dicalcium lead tetraoxide (Ca2PbO4) in Pbam | derived from HSE06, and from the study of self-trapping (r2SCAN+rVV10, with the carrier's self-interaction removed), with any spin-orbit correction | calculated band gap, with any spin-orbit shift, less the depth of the self-trapped hole's level: 2.14 eV
TaKB2O6 in Pmn21 | derived from HSE06+D3, and from the study of self-trapping (r2SCAN, with the carrier's self-interaction removed), with any spin-orbit correction | calculated band gap, with any spin-orbit shift, less the depth of the self-trapped hole's level: 2.49 eV
mullite-type Al5O9B | derived from HSE06, and from the study of self-trapping (r2SCAN, with the carrier's self-interaction removed), with any spin-orbit correction | calculated band gap, with any spin-orbit shift, less the depth of the self-trapped hole's level: 4.15 eV
wurtz-stannite CdLi2GeO4 | derived from HSE06, and from the study of self-trapping (r2SCAN, with the carrier's self-interaction removed), with any spin-orbit correction | calculated band gap, with any spin-orbit shift, less the depth of the self-trapped hole's level: 2.03 eV